Computed values

formula; space group; theory; frequency of the lowest Γ-point optical mode (negative values denote imaginary frequencies) [cm^-1]
monoclinic AlB3N2P2; Cm; PET-OMAD-S+D3(BJ) (machine-learned potential); 141.1